Computed values

TiTaMo4 (Cmmm), (100) slab, d_slab = 6.7 Å by v2-sregTM => computed band gap 0.00 eV
Ta2InSe2S2 (Imm2), (100) slab, d_slab = 6.8 Å by DFT-LDA => ionization energy 4.62 eV
Co6HfZr2Si6 (I4/mmm), Bi replacing Si (Bi(Si)) (site 1 of 3), 4.17% Bi doping by r²SCAN => lattice constant a 3.732 Å, lattice constant c 28.99 Å, mean distance from the doped site to its 5 nearest neighbours 2.466 Å, change in volume per atom 1.870 %
Sb6STe8 (Cm), atomically thin sheet, 1-layer by HSE06+D3 => mean distance to the nearest neighbour 2.916 Å, height between the outermost atoms 7.405 Å, lattice constant a 7.274 Å
Ni3AgSn3 (Cm), (010) slab, d_slab = 4.1 Å by r2SCAN+rVV10 => density of states within about 0.2 eV of the Fermi level 0.756 states/eV per atom
Sr2CoZnO2Se2 (Cm) by r²SCAN => lattice constant a 6.962 Å, lattice constant b 4.017 Å, lattice constant c 11.64 Å
MgIn2 (P-62m), (10-10) slab, d_slab = 19.4 Å by DFT-LDA => computed band gap 0.00 eV
Hf5ZrC3N3 (Amm2), S substituting for N (next to 5 Hf and 1 Zr), 8.33% S by HSE => density of states within about 0.4 eV of the Fermi level 0.180 states/eV per atom
MgTi3C (Pm-3m), Pb replacing Mg (Pb(Mg)), 1 out of 7 by r²SCAN => lattice constant a 4.246 Å, mean distance from the doped site to its 12 nearest neighbours 3.022 Å, change in volume per atom -0.048 %
La2NiGa6 (Fm-3m), (111) slab, d_slab = 10.2 Å by PBEsol+DMFT => largest lasting moment of a d shell in the paramagnet 0.058 μB, largest instantaneous moment of a d shell 0.994 μB, mass enhancement of the quasiparticles 1.054
FeIrMnGa (F-43m) by MACE-MPA-0 (machine-learned potential) => volume 13.6 Å³/atom
NaAuPbTe2 (P-1), Sc replacing Pb (Sc(Pb)), 1 out of 6 by GGA-PBEsol => substitution energy -1.39 eV